Calculations on orthorhombic Sn3SrSb4 (space group Pnma) with r2SCAN+rVV10 yield a volume-normalised absorption cross-section of a small spherical particle in water over 400–700 nm of 7.3 μm²/μm³ and a volume-normalised absorption cross-section of a small spherical particle in water over 700–1350 nm of 1.7 μm²/μm³. With DFT-r2SCAN, we obtain for tetragonal CoUP2 (space group P4/nmm) a volume-normalised absorption cross-section of a small spherical particle in water over 400–700 nm of 14 μm²/μm³ and a volume-normalised absorption cross-section of a small spherical particle in water over 700–1350 nm of 5.1 μm²/μm³. Calculations on tetragonal Au2RhMg (space group I4/mmm) with DFT-r2SCAN yield a volume-normalised absorption cross-section of a small spherical particle in water over 400–700 nm of 18 μm²/μm³ and a volume-normalised absorption cross-section of a small spherical particle in water over 700–1350 nm of 5.7 μm²/μm³. Calculations on tetragonal Pt3RhMg4 (space group P4/mmm) with DFT-r2SCAN yield a volume-normalised absorption cross-section of a small spherical particle in water over 400–700 nm of 22 μm²/μm³ and a volume-normalised absorption cross-section of a small spherical particle in water over 700–1350 nm of 3.5 μm²/μm³. Calculations on orthorhombic PdMgYb (space group Pnma) with DFT-r2SCAN yield a volume-normalised absorption cross-section of a small spherical particle in water over 400–700 nm of 25 μm²/μm³ and a volume-normalised absorption cross-section of a small spherical particle in water over 700–1350 nm of 4.4 μm²/μm³. With DFT-r2SCAN, we obtain for Mg3Rh4Ga (space group R-3m) a volume-normalised absorption cross-section of a small spherical particle in water over 400–700 nm of 22 μm²/μm³ and a volume-normalised absorption cross-section of a small spherical particle in water over 700–1350 nm of 7.1 μm²/μm³. Calculations on tetragonal Zn2HfMg (space group P4/mmm) with DFT-r2SCAN yield a volume-normalised absorption cross-section of a small spherical particle in water over 400–700 nm of 14 μm²/μm³ and a volume-normalised absorption cross-section of a small spherical particle in water over 700–1350 nm of 6.6 μm²/μm³. With DFT-r2SCAN, we obtain for monoclinic AlPt5Sc6 (space group P2/m) a volume-normalised absorption cross-section of a small spherical particle in water over 400–700 nm of 25 μm²/μm³ and a volume-normalised absorption cross-section of a small spherical particle in water over 700–1350 nm of 6.8 μm²/μm³. With DFT-r2SCAN, we obtain for monoclinic Bi2Pd7SrP2 (space group C2/m) a volume-normalised absorption cross-section of a small spherical particle in water over 400–700 nm of 19 μm²/μm³ and a volume-normalised absorption cross-section of a small spherical particle in water over 700–1350 nm of 6.7 μm²/μm³. Calculations on ScNbPt6 (space group P4/mmm) with DFT-r2SCAN yield a volume-normalised absorption cross-section of a small spherical particle in water over 400–700 nm of 6.7 μm²/μm³ and a volume-normalised absorption cross-section of a small spherical particle in water over 700–1350 nm of 2.3 μm²/μm³. Calculations on tetragonal RhNiSc2 (space group P4/mmm) with DFT-r2SCAN yield a volume-normalised absorption cross-section of a small spherical particle in water over 400–700 nm of 21 μm²/μm³ and a volume-normalised absorption cross-section of a small spherical particle in water over 700–1350 nm of 6.6 μm²/μm³. Calculations on Zr7As2P2 (space group Imm2) with DFT-r2SCAN yield a volume-normalised absorption cross-section of a small spherical particle in water over 400–700 nm of 14 μm²/μm³ and a volume-normalised absorption cross-section of a small spherical particle in water over 700–1350 nm of 5.3 μm²/μm³. Calculations on cubic Al2IrLi (space group Fm-3m) with DFT-r2SCAN yield a volume-normalised absorption cross-section of a small spherical particle in water over 400–700 nm of 31 μm²/μm³ and a volume-normalised absorption cross-section of a small spherical particle in water over 700–1350 nm of 2.7 μm²/μm³. Calculations on monoclinic TaZr5C6 (space group C2/m) with DFT-r2SCAN yield a volume-normalised absorption cross-section of a small spherical particle in water over 400–700 nm of 13 μm²/μm³ and a volume-normalised absorption cross-section of a small spherical particle in water over 700–1350 nm of 7.7 μm²/μm³. With DFT-r2SCAN, we obtain for orthorhombic Al3Ir2NiZrSc2 (space group Amm2) a volume-normalised absorption cross-section of a small spherical particle in water over 400–700 nm of 14 μm²/μm³ and a volume-normalised absorption cross-section of a small spherical particle in water over 700–1350 nm of 5.5 μm²/μm³. With r2SCAN+U, we obtain for cubic ReMnBa2O6 (space group Fm-3m) a volume-normalised absorption cross-section of a small spherical particle in water over 400–700 nm of 0.88 μm²/μm³ and a volume-normalised absorption cross-section of a small spherical particle in water over 700–1350 nm of 0.93 μm²/μm³. Calculations on orthorhombic Ga5CuIr6 (space group Cmmm) with DFT-r2SCAN yield a volume-normalised absorption cross-section of a small spherical particle in water over 400–700 nm of 15 μm²/μm³ and a volume-normalised absorption cross-section of a small spherical particle in water over 700–1350 nm of 6.9 μm²/μm³. Calculations on cubic IrNiScY (space group F-43m) with DFT-r2SCAN yield a volume-normalised absorption cross-section of a small spherical particle in water over 400–700 nm of 20 μm²/μm³ and a volume-normalised absorption cross-section of a small spherical particle in water over 700–1350 nm of 6.9 μm²/μm³. Calculations on TiMn5Al4 (space group P4/mmm) with DFT-r2SCAN yield a volume-normalised absorption cross-section of a small spherical particle in water over 400–700 nm of 16 μm²/μm³ and a volume-normalised absorption cross-section of a small spherical particle in water over 700–1350 nm of 7.1 μm²/μm³. With r2SCAN+rVV10, we obtain for SbAsP2 (space group R3m) a volume-normalised absorption cross-section of a small spherical particle in water over 400–700 nm of 7.3 μm²/μm³ and a volume-normalised absorption cross-section of a small spherical particle in water over 700–1350 nm of 2.9 μm²/μm³. With DFT-r2SCAN, we obtain for tetragonal VScGe (space group P4/nmm) a volume-normalised absorption cross-section of a small spherical particle in water over 400–700 nm of 14 μm²/μm³ and a volume-normalised absorption cross-section of a small spherical particle in water over 700–1350 nm of 4.5 μm²/μm³. Calculations on tetragonal Ga7PtLa2 (space group P-4m2) with DFT-r2SCAN yield a volume-normalised absorption cross-section of a small spherical particle in water over 400–700 nm of 13 μm²/μm³ and a volume-normalised absorption cross-section of a small spherical particle in water over 700–1350 nm of 3.8 μm²/μm³. With DFT-r2SCAN, we obtain for tetragonal Cu4Ni2Y (space group I4/mmm) a volume-normalised absorption cross-section of a small spherical particle in water over 400–700 nm of 18 μm²/μm³ and a volume-normalised absorption cross-section of a small spherical particle in water over 700–1350 nm of 4.7 μm²/μm³. With r2SCAN+rVV10, we obtain for monoclinic La6GeP2S3 (space group C2/m) a volume-normalised absorption cross-section of a small spherical particle in water over 400–700 nm of 12 μm²/μm³ and a volume-normalised absorption cross-section of a small spherical particle in water over 700–1350 nm of 15 μm²/μm³.